Relaxed structures from a DFT study of N on O's site next to Si on Y's site in Y2O3 (Ia-3)

They can include metastable forms, forms that only their symmetry keeps from distorting, and reference structures, such as a clean host or a free molecule. Many lattices were held, and may come from another functional. Learned potentials proposed many of the starting structures, and made any amorphous part.

A supercell with the defect (1 N, 47 O, 1 Si and 31 Y atoms, charge +2), relaxed in r2SCAN:
80
Lattice="0 10.6089 0 0 0 -10.6089 -10.6089 0 0" pbc="T T T"
Y -2.665 2.313 -10.589
Y -0.014 5.326 -10.586
O -6.888 1.39 -9.625
O -3.829 3.935 -9.566
O -1.525 9.248 -9.564
O -9.104 6.68 -9.523
O -4.248 6.802 -9.25
O -6.364 9.139 -9.299
O -1.037 1.482 -9.226
O -9.547 3.784 -9.243
O -6.698 4.273 -9.159
O -3.968 1.033 -9.117
O -1.373 6.381 -9.109
O -9.261 9.629 -9.105
Y -5.308 2.675 -8.306
Y -10.594 7.969 -8.286
Y -7.634 0 -7.967
Y -2.977 5.302 -7.964
Y -2.29 0.011 -7.944
Y -8.299 5.308 -7.936
Y -5.297 7.947 -7.656
Y -10.59 2.642 -7.605
O -1.359 4.244 -6.799
O -6.674 6.346 -6.79
O -3.894 9.532 -6.828
O -9.223 1.031 -6.68
O -6.341 1.503 -6.679
O -4.251 3.793 -6.696
O -9.541 6.831 -6.651
O -0.973 9.151 -6.633
O -3.8 6.671 -6.36
O -6.793 9.222 -6.397
O -1.446 1.354 -6.271
O -9.096 3.909 -6.326
Y -5.254 10.561 -5.38
Y -7.919 2.307 -5.316
Y -2.658 2.99 -5.305
Y -10.6 5.321 -5.298
Y -5.283 5.286 -5.32
Y -7.892 7.622 -5.296
Y -2.62 8.269 -5.304
Y -0.006 0.008 -5.245
O -3.861 1.365 -4.265
O -1.483 6.666 -4.252
O -6.78 3.866 -4.245
O -4.232 9.1 -3.952
O -1.031 3.785 -3.928
O -6.327 6.758 -3.948
O -8.698 9.43 -3.913
O -6.772 0.763 -3.829
O -3.935 4.222 -3.801
O -9.211 6.406 -3.809
O -1.316 9.554 -3.773
O -9.446 1.527 -3.689
Y -5.303 2.648 -2.985
Y -10.587 7.944 -2.903
Si -7.863 10.487 -2.907
Y -7.615 5.306 -2.666
Y -2.335 5.317 -2.654
Y -3.01 10.607 -2.659
Y -5.321 7.949 -2.359
Y -0.089 2.723 -2.279
N -8.932 1.083 -2.239
O -6.943 9.713 -1.75
O -1.397 1.064 -1.475
O -9.238 4.233 -1.473
O -3.955 6.384 -1.532
O -4.276 1.498 -1.383
O -6.323 3.857 -1.39
O -1.096 6.76 -1.387
O -6.81 6.736 -1.081
O -9.773 8.867 -1.143
O -3.913 9.246 -1.065
O -1.522 3.946 -1.02
Y -0.081 10.493 -0.054
Y -5.333 0.047 -0.005
Y -7.89 3.082 -0.012
Y -5.29 5.345 -0.018
Y -2.673 7.627 -0.015
Y -8.027 8.285 -0.007

A supercell with the defect (1 N, 47 O, 1 Si and 31 Y atoms, charge +2), relaxed in HSE06:
80
Lattice="0 10.6089 0 0 0 -10.6089 -10.6089 0 0" pbc="T T T"
Y -2.66 2.311 -10.589
Y -7.878 3.1 -10.604
Y -0.013 5.322 -10.585
O -6.885 1.395 -9.618
O -3.828 3.935 -9.562
O -1.53 9.244 -9.559
O -9.107 6.679 -9.522
O -6.367 9.147 -9.299
O -1.038 1.478 -9.223
O -9.542 3.789 -9.238
O -6.691 4.276 -9.153
O -4.246 6.801 -9.248
O -3.966 1.038 -9.121
O -1.373 6.377 -9.112
O -9.261 9.618 -9.103
Y -5.301 2.676 -8.302
Y -10.596 7.963 -8.285
Y -2.978 5.303 -7.961
Y -7.632 10.608 -7.967
Y -2.292 0.01 -7.943
Y -8.3 5.313 -7.932
Y -5.296 7.949 -7.653
Y -10.59 2.645 -7.603
O -1.359 4.244 -6.794
O -6.672 6.349 -6.785
O -3.897 9.535 -6.824
O -9.224 1.035 -6.679
O -6.344 1.501 -6.68
O -4.247 3.796 -6.692
O -9.54 6.829 -6.65
O -0.985 9.153 -6.638
O -3.802 6.673 -6.36
O -6.788 9.22 -6.4
O -1.446 1.357 -6.279
O -9.096 3.913 -6.33
Y -5.257 10.56 -5.377
Y -0.015 0.01 -5.257
Y -7.919 2.307 -5.321
Y -2.655 2.993 -5.303
Y -10.599 5.322 -5.295
Y -5.28 5.287 -5.319
Y -7.886 7.616 -5.296
Y -2.622 8.271 -5.302
O -3.864 1.366 -4.261
O -1.479 6.668 -4.251
O -6.771 3.862 -4.241
O -4.23 9.101 -3.95
O -1.032 3.789 -3.926
O -6.329 6.753 -3.945
O -8.701 9.431 -3.934
O -6.779 0.767 -3.842
O -3.931 4.224 -3.803
O -9.21 6.407 -3.807
O -1.317 9.554 -3.778
O -9.457 1.529 -3.704
Y -5.294 2.657 -2.985
Y -10.591 7.942 -2.9
Si -7.871 10.488 -2.926
Y -7.61 5.306 -2.663
Y -2.326 5.315 -2.653
Y -3.014 10.607 -2.657
Y -5.319 7.946 -2.356
N -8.959 1.082 -2.296
Y -0.083 2.719 -2.279
O -6.953 9.718 -1.768
O -1.395 1.061 -1.467
O -9.232 4.227 -1.464
O -3.95 6.383 -1.529
O -4.27 1.497 -1.382
O -6.322 3.864 -1.385
O -1.096 6.753 -1.387
O -6.804 6.74 -1.079
O -9.784 8.858 -1.135
O -3.921 9.246 -1.065
O -1.514 3.941 -1.024
Y -5.329 0.054 0
Y -5.284 5.347 -0.016
Y -2.674 7.619 -0.013
Y -8.035 8.286 -0.007
Y -0.095 10.478 -0.045

A supercell with the defect (1 N, 47 O, 1 Si and 31 Y atoms, charge +2), relaxed in PBEsol:
80
Lattice="0 10.6089 0 0 0 -10.6089 -10.6089 0 0" pbc="T T T"
Y -2.662 2.308 -10.589
Y -7.88 3.1 -10.604
Y -0.014 5.325 -10.586
O -6.876 1.398 -9.613
O -3.834 3.934 -9.561
O -1.521 9.244 -9.561
O -9.113 6.682 -9.519
O -6.368 9.147 -9.298
O -1.042 1.475 -9.221
O -9.543 3.797 -9.234
O -6.696 4.277 -9.157
O -4.245 6.797 -9.247
O -3.966 1.036 -9.124
O -1.377 6.382 -9.116
O -9.26 9.619 -9.107
Y -5.304 2.676 -8.307
Y -10.596 7.964 -8.289
Y -2.983 5.303 -7.962
Y -7.628 10.607 -7.969
Y -2.289 0.01 -7.944
Y -8.307 5.312 -7.931
Y -10.592 2.646 -7.6
Y -5.297 7.948 -7.649
O -1.363 4.243 -6.789
O -6.676 6.348 -6.782
O -3.895 9.529 -6.822
O -9.224 1.037 -6.683
O -6.343 1.497 -6.68
O -4.248 3.8 -6.693
O -9.541 6.822 -6.652
O -0.986 9.156 -6.64
O -3.809 6.673 -6.361
O -6.785 9.22 -6.402
O -1.446 1.357 -6.279
O -9.104 3.91 -6.328
Y -5.255 10.561 -5.378
Y -0.017 0.009 -5.261
Y -7.918 2.304 -5.322
Y -2.657 2.997 -5.302
Y -10.6 5.322 -5.294
Y -5.284 5.287 -5.318
Y -7.889 7.614 -5.298
Y -2.623 8.274 -5.301
O -3.864 1.368 -4.261
O -6.772 3.865 -4.241
O -1.478 6.669 -4.248
O -1.036 3.795 -3.922
O -6.33 6.754 -3.944
O -4.228 9.105 -3.949
O -8.71 9.417 -3.934
O -6.772 0.769 -3.843
O -3.932 4.222 -3.805
O -9.209 6.409 -3.813
O -1.318 9.552 -3.783
O -9.453 1.528 -3.703
Y -5.297 2.654 -2.988
Y -10.588 7.945 -2.908
Si -7.873 10.481 -2.915
Y -3.015 0 -2.658
Y -7.609 5.307 -2.663
Y -2.326 5.317 -2.652
Y -5.318 7.947 -2.353
N -8.961 1.087 -2.278
Y -0.086 2.723 -2.273
O -6.943 9.703 -1.748
O -1.4 1.066 -1.466
O -9.233 4.231 -1.462
O -3.949 6.386 -1.524
O -4.27 1.493 -1.384
O -6.322 3.865 -1.387
O -1.096 6.759 -1.388
O -6.801 6.736 -1.081
O -9.773 8.867 -1.144
O -3.917 9.246 -1.067
O -1.513 3.945 -1.02
Y -5.33 0.052 -0.002
Y -5.286 5.346 -0.016
Y -2.674 7.619 -0.014
Y -8.032 8.286 -0.005
Y -0.092 10.482 -0.048

A supercell with the defect (1 N, 47 O, 1 Si and 31 Y atoms, charge +2), relaxed in RPBE:
80
Lattice="0 10.6089 0 0 0 -10.6089 -10.6089 0 0" pbc="T T T"
Y -2.666 2.311 -10.587
Y -0.015 5.326 -10.583
O -6.909 1.376 -9.633
O -3.828 3.935 -9.571
O -1.527 9.257 -9.574
O -9.1 6.676 -9.525
O -9.554 3.771 -9.251
O -4.255 6.805 -9.254
O -6.358 9.129 -9.299
O -1.031 1.49 -9.229
O -6.704 4.268 -9.159
O -3.973 1.028 -9.108
O -1.373 6.381 -9.102
O -9.263 9.634 -9.098
Y -5.313 2.675 -8.307
Y -10.593 7.97 -8.286
Y -2.978 5.301 -7.966
Y -7.636 10.608 -7.966
Y -2.288 0.013 -7.947
Y -8.299 5.304 -7.938
Y -5.298 7.946 -7.657
Y -10.589 2.641 -7.606
O -1.357 4.246 -6.808
O -6.674 6.34 -6.798
O -3.895 9.534 -6.837
O -9.225 1.025 -6.68
O -6.339 1.511 -6.675
O -4.257 3.784 -6.695
O -9.546 6.837 -6.649
O -0.968 9.146 -6.629
O -3.794 6.667 -6.356
O -6.799 9.225 -6.394
O -1.451 1.349 -6.267
O -9.09 3.911 -6.324
Y -5.25 10.561 -5.382
Y -7.918 2.309 -5.315
Y -2.658 2.989 -5.306
Y -10.6 5.323 -5.3
Y -5.283 5.286 -5.32
Y -7.894 7.624 -5.298
Y -2.62 8.267 -5.304
Y -0.008 0.006 -5.244
O -3.849 1.361 -4.27
O -1.489 6.663 -4.257
O -6.783 3.872 -4.249
O -6.324 6.767 -3.952
O -4.234 9.092 -3.956
O -1.025 3.778 -3.933
O -8.701 9.434 -3.917
O -6.755 0.775 -3.818
O -3.936 4.224 -3.797
O -9.214 6.405 -3.806
O -1.312 9.557 -3.764
O -9.438 1.535 -3.671
Y -5.302 2.646 -2.987
Y -10.585 7.946 -2.901
Si -7.864 10.494 -2.894
Y -7.617 5.306 -2.668
Y -2.336 5.319 -2.655
Y -3.008 10.606 -2.658
Y -5.321 7.949 -2.358
Y -0.093 2.73 -2.273
N -8.924 1.102 -2.205
O -6.93 9.709 -1.736
O -1.394 1.062 -1.482
O -9.243 4.245 -1.48
O -3.958 6.379 -1.54
O -4.278 1.502 -1.379
O -6.323 3.844 -1.39
O -1.094 6.769 -1.385
O -6.816 6.73 -1.078
O -9.767 8.87 -1.144
O -3.906 9.248 -1.061
O -1.532 3.952 -1.012
Y -0.071 10.501 -0.059
Y -5.334 0.046 -0.003
Y -7.899 3.068 -0.024
Y -5.294 5.34 -0.02
Y -2.675 7.629 -0.015
Y -8.024 8.282 -0.004
